Simulation summary

Task: estimate the ωB97M-V/SMD//B3LYP-D4 with no outer waters result for the formation of [CrO2F3]⁻ and H2O from [CrO2F2(OH)]⁻ and HF in aqueous media (remark: not checked against measurements, and ωB97M-V/SMD's mean absolute error on binding constants is 8.1 log units).
Answer: log K at 25 °C 5.3 and standard-state reaction Gibbs free energy (25 °C) -30.3 kJ/mol